Formula & Case & Method & Remark & Shortest bond length between an O atom of the adsorbate and an Y atom of the surface [angstrom] & Shortest bond length between an Ru atom of the adsorbate and an O atom of the surface [angstrom] & d_min(H···O) for O-H···O hydrogen bonds donated by the surface [angstrom] & Largest Ru-O bond length change, adsorbed minus free molecule [angstrom] \\
\hline
hydroxylated bixbyite Y2O3(111) (3.1 bridging OH per nm²) with adsorbed RuO4 & not dissociated, surface concentration 0.52E14 cm-2 & r2SCAN+rVV10 & the gap nearly closes, so it's sensitive to the cell and method & 2.41 & 2.09 & 2.18 & 0.069 \\